DFT results

crystal, space group, system, theory, remark, electron band mass [m_0]
Sc₂InGa₃N₆, "Pm, #6", "(001)-plane biaxial strain: +2%, cell clamped out of plane", DFT (PBEsol), doubtful: the gap is so narrow that the bands may be inverted, 0.23
SnZnO₂, "P4mm, #99", P = 1.5 GPa, mBJ, -, 0.53